First-principles data

compound	space group	method	remark	result	lab value
Pb2Zr2SrBa3O12	I4mm, No. 107	DFT-PBEsol	-	density 7.148 g/cm³; mean distance to the nearest neighbour 2.243 Å; lattice constant a 5.966 Å; lattice constant c 16.82 Å; mean distance from the Pb site to its 6 nearest neighbours 2.125 Å	-
tin lead silicide (SnPbSi)	Cm, No. 8	DFT-PBE	-	density 6.029 g/cm³; mean distance to the nearest neighbour 2.709 Å; lattice constant a 14.97 Å; lattice constant b 4.481 Å; lattice constant c 6.431 Å; β of the conventional cell 115.3 °	-
TiCrCN	P4/mmm, No. 123	DFT (LDA)	not the ground state	density 5.934 g/cm³; mean distance to the nearest neighbour 2.029 Å; lattice constant a 2.947 Å; lattice constant c 4.057 Å; mean distance from the Cr site to its 6 nearest neighbours 2.065 Å	-
Sr4SbNbS8	C2/m, No. 12	DFT-PBE	-	density 3.668 g/cm³; mean distance to the nearest neighbour 2.630 Å; lattice constant a 15.85 Å; lattice constant b 5.027 Å; lattice constant c 9.854 Å; β of the conventional cell 108.7 °	-
intermetallic Ru5Pt	P-6m2, No. 187	DFT-PBEsol	-	density 14.24 g/cm³; mean distance to the nearest neighbour 2.615 Å; lattice constant a 2.702 Å; lattice constant c 12.92 Å; mean distance from the Pt site to its 12 nearest neighbours 2.727 Å	-
4H diamond (C)	P63/mmc, No. 194	DFT-PBE	-	density 3.498 g/cm³; mean distance to the nearest neighbour 1.544 Å; lattice constant a 2.518 Å; lattice constant c 8.305 Å; mean distance from the C site to its 4 nearest neighbours 1.547 Å	C (phase not stated): density 2.25 g/cm³
BVSi2	R3m, No. 160	DFT-PBE	-	density 3.902 g/cm³; mean distance to the nearest neighbour 2.232 Å; lattice constant a 3.016 Å; lattice constant c 19.11 Å; mean distance from the Si site to its first shell of neighbours 2.264 Å	-
ScHO2	P63/mmc, No. 194	r2SCAN+D3(BJ)	-	density 3.238 g/cm³; mean distance to the nearest neighbour 1.435 Å; lattice constant a 3.209 Å; lattice constant c 8.969 Å; shortest distance from Sc to another atom 2.123 Å	ScHO2 (orthorhombic, Cmcm): density 3020 kg/m³
HfSi5C6	P3m1, No. 156	DFT-PBEsol	-	density 4.840 g/cm³; mean distance to the nearest neighbour 1.911 Å; lattice constant a 3.141 Å; lattice constant c 15.70 Å; mean distance from the Hf site to its 4 nearest neighbours 2.099 Å	-
intermetallic Ti2MnFe	P4/mmm, No. 123	DFT-PBEsol	-	density 6.832 g/cm³; mean distance to the nearest neighbour 2.535 Å; lattice constant a 2.926 Å; lattice constant c 5.862 Å; mean distance from the Ti site to its 8 nearest neighbours 2.536 Å	-
Ag2AlBZrO6	R3m, No. 160	DFT-PBE	-	density 4.957 g/cm³; mean distance to the nearest neighbour 1.797 Å; lattice constant a 5.566 Å; lattice constant c 16.51 Å; mean distance from the Ag site to its first shell of neighbours 2.829 Å	-
GeTiO3	P4mm, No. 99	DFT-PBE	-	density 4.219 g/cm³; mean distance to the nearest neighbour 1.918 Å; lattice constant a 3.754 Å; lattice constant c 4.705 Å; mean distance from the Ge site to its 4 nearest neighbours 2.210 Å	-
molybdenum nitride (MoN)	I4/mmm, No. 139	PBE+D3(BJ)	-	density 8.023 g/cm³; mean distance to the nearest neighbour 2.072 Å; lattice constant a 2.842 Å; lattice constant c 11.27 Å; shortest distance from Mo to another atom 2.072 Å	MoN (hexagonal): density 9.2 g/cm³ (298 K)
intermetallic Be5Zn	P6/mmm, No. 191	DFT-PBE	-	density 3.261 g/cm³; mean distance to the nearest neighbour 2.198 Å; lattice constant a 4.254 Å; lattice constant c 3.587 Å; mean distance from the Zn site to its 18 nearest neighbours 2.674 Å	-
In2GaSb3	Imm2	DFT (LDA)	-	density 5.813 g/cm³; mean distance to the nearest neighbour 2.684 Å; lattice constant a 4.472 Å; lattice constant b 13.42 Å; lattice constant c 6.329 Å; mean distance from the Sb site to its 4 nearest neighbours 2.741 Å	-
vanadium niobium nitride (VNbN2)	P-3m1, No. 164	DFT-PBEsol	-	density 7.462 g/cm³; mean distance to the nearest neighbour 2.108 Å; lattice constant a 2.825 Å; lattice constant c 5.532 Å; mean distance from the Nb site to its 6 nearest neighbours 2.204 Å	-